Simulation summary

Calculations on BiY2O2 in I4/mmm (+3% uniaxial strain along [100]) with r2SCAN yield a mean density of states in a window of roughly ±0.2 eV centred on E_F of 0.123 states/eV per atom.